First-principles data

Task: estimate the r2SCAN meta-GGA result for nitrogen on the silicon sublattice at the (0001) stacking fault in TaSi₂ (tantalum disilicide) (P6₂22, no. 180) (with a shift of 1/6[2-1-10]).
Answer: Bader charge of N (on the site nearest the fault plane) -1.86 e, distance from N to its nearest atom (on the site nearest the fault plane) 1.895 Å, Bader charge of N (far from the fault) -1.83 e, distance from N to its nearest atom (far from the fault) 1.772 Å and relaxation volume (far from the fault) 2.2 Å³

Task: estimate the HSE06 hybrid DFT result for a Cᵢ center in α-alumina (net spin 1 μB at charge +1 and 0 μB at charge 0, in a metastable form at charge +1) (remark: one charge is never the lowest (negative U); such barriers missed their lab check, and real ones can be far lower).
Answer: classical capture barrier from the configuration-coordinate curves (electron capture at charge +1) 1.43 eV, Marcus capture barrier (electron capture at charge +1) 1.49 eV, classical capture barrier from the configuration-coordinate curves (hole capture at charge 0) 1.04 eV and Marcus capture barrier (hole capture at charge 0) 0.85 eV

Q: What does DFT (PBEsol) give for CuSe2 (Pa-3) (r2SCAN structure)?
A: The mean Fermi velocity is 4.42 ×10⁵ m/s.

Q: What does scalar-relativistic LDA give for the mercury–bismuth neutral-atom pair in isolation (lowest electronic state found, head-on collision, by centre-of-mass energy) (remark: not checked against measurements)?
A: The distance of closest approach (at 300 eV) is 1.077 Å, the distance of closest approach (at 1000 eV) is 0.817 Å and the distance of closest approach (at 3000 eV) is 0.610 Å.

Task: estimate the PBEsol + Landauer transport result for the rock-salt ZrN(001) / fcc Cu(111) junction (listed from the bottom up, matched at 8:15 surface cells, strained by up to 1.3%, close-packed rows parallel) (remark: the same calculation in r2SCAN missed its lab check on sharp joins of pure metals; an idealized interface).
Answer: specific resistance 1.82 fΩ m², mean electron reflection probability (incident from the lower ZrN) 64.9 %, mean electron reflection probability (incident from the upper Cu) 67.5 % and Landauer conductance per area 0.3631 ×10¹⁵ S/m²

Task: estimate the ωB97M-V//ωB97X-D3(BJ) result for the dissociative attachment process e + PClBr₂ → Cl + PBr₂⁻ in the gas phase (remark: not checked against measurements).
Answer: thermochemical threshold energy at 0 K 1.42 eV

Task: estimate the transition-state theory on ωB97M(2)//PBE0-D3(BJ) result for the gas-phase reaction SiF3(StBu) → SiF3(SH) + Me2C=CH2 (remark: not checked against measurements).
Answer: log10 of the high-pressure rate constant in s⁻¹ (200 °C) -7.5, log10 of the high-pressure rate constant in s⁻¹ (300 °C) -3.7 and log10 of the high-pressure rate constant in s⁻¹ (400 °C) -1.1

Q: What does DD-PBE0 on HSE06 geometries give for the Hᵢ-Hᵢ complex in rutile (titanium dioxide) (charge +1, spin 1/2, about C1 symmetry, nucleus: Ti with 6 O at 1.87 to 2.03 Å, 2.87 Å from the atom with the most spin) (remark: hardly checked against measurements for such a metal; this charge is never the stable one; the orbital term is left out, and may be large)?
A: The axial ⁴⁷Ti hyperfine coupling b (A∥ = a + 2b) is -1.48 MHz.

Task: estimate the RPBE + transition-state theory with r2SCAN vibrations result for Pt₂Al₃ (P-3m1, no. 164) (0.2 at.% excess Al) (remark: the same calculation in r2SCAN missed its lab check on diffusion in compounds; a lower path may exist).
Answer: Arrhenius activation energy at 300 °C of the net-transport (not tracer) diffusivity of whole formula units (in the basal plane) 2.30 eV, log10 of the net-transport (not tracer) diffusivity of whole formula units in cm²/s at 100 °C (in the basal plane) -34.9, log10 of the net-transport (not tracer) diffusivity of whole formula units in cm²/s at 300 °C (in the basal plane) -24.0 and log10 of the net-transport (not tracer) diffusivity of whole formula units in cm²/s at 400 °C (in the basal plane) -21.0

Task: estimate the LAK on r2SCAN geometries result for an O atom (bonded to 2 Ga and 1 Zn; 2.69 Å from the defect) at an O vacancy holding one H (charge +1; as H on metal; the missing O was bonded to 1 In, 1 Ga and 1 Zn; nearest metals Zn at 1.8 Å, In at 2.2 Å, Ga at 2.7 Å, Zn at 3.3 Å and Zn at 3.7 Å) in amorphous In-Ga-Zn-O (In:Ga:Zn = 1:3:2) (remark: such values missed their lab check; a learned potential made the glass).
Answer: quadrupole coupling C_Q of ¹⁷O 5.64 MHz

Task: estimate the LAK on r2SCAN geometries result for a Zn atom (neighbours O at 1.96, 1.98, 2.02, 2.07 and 2.45 Å; nearest metal Ga at 2.93 Å; 2.88 Å from the defect) at interstitial H (charge 0; as H on metal; nearest metals Zn at 1.7 Å, In at 1.9 Å, In at 2.8 Å, Zn at 2.9 Å and Zn at 3.0 Å) in amorphous In-Ga-Zn-O (In:Ga:Zn = 3:1:2) (remark: a learned potential made the glass; the structure isn't a minimum in HSE06; this form is never the stable one in HSE06).
Answer: net s spin on the atom (in its PAW sphere) -0.003 electrons, net p spin on the atom (in its PAW sphere) -0.002 electrons and net d spin on the atom (in its PAW sphere) 0.006 electrons

Q: What does r2SCAN with HSE06 band edges give for a Sb(Si) center in 4H-silicon carbide (on the 2b site with 4 C neighbours at a mean 1.89 Å) (remark: a further charge may be stable; this method missed its lab check)?
A: The highest stable charge is 1 e and the lowest stable charge is 0.00 e.